Simulation summary

α-cristobalite SiO2(101) with OSiMe3 and OH coverages of 2.4 and 2.4 nm⁻², C atom (in a molecule with no bond to the surface; bonded to H and 2 O) of intact adsorbed HCOOH, areal coverage of 0.61 per square nanometer by r2SCAN on r2SCAN+rVV10 geometries (remark: one of several forms of this termination; at best metastable, as a reacted form is lower; less sure, as electrons probably drifted into a level that the hole pulls down) => atoms-in-molecules (AIM) charge on C with the core vacancy present and its charge counted 0.52 e, gain in QTAIM electron population of the adsorbate due to the core hole (exaggerates the charge transfer) 0.17
clean Mo(110), C atom (in C2H5Zn; bonded to 3 H and C) of the adsorbed product of the step ZnEt2 → ZnEt* + Et*, areal coverage of 0.89 per square nanometer by r2SCAN on r2SCAN+rVV10 geometries (remark: the product may have lower forms) => ground-state Bader charge of C 0.03 e
HfO2 (amorphous, 6.7 surface OH per nm²), C atom (bonded to 2 H, O and C; one of 4 alike) of intact adsorbed Si(OEt)4, areal coverage of 0.84 per square nanometer by r2SCAN on r2SCAN+rVV10 geometries (remark: one small patch, and a learned potential made the glass; a bond of the surface opens) => ground-state Bader charge of C 0.46 e, atoms-in-molecules (AIM) charge on C with the core vacancy present and its charge counted -0.62 e, gain in QTAIM electron population of the adsorbate due to the core hole (exaggerates the charge transfer) 0.13, full span of initial-state C 1s XPS shifts within the set of like atoms (highest − lowest) 0.36 eV
bare Ru(0001), C atom (in C14H16Ru; bonded to 3 C and Ru; one of 2 alike) of reacted Ru(EtCp)2 (split into C14H16Ru (on Ru) and 2 × H (on Ru)), coverage 0.99 per nm² by r2SCAN on r2SCAN+rVV10 geometries (remark: other products may be lower; the hole is probably overscreened in this small cell) => atoms-in-molecules (AIM) charge on C with the core vacancy present and its charge counted -1.20 e, gain in QTAIM electron population of the adsorbate due to the core hole (exaggerates the charge transfer) 0.67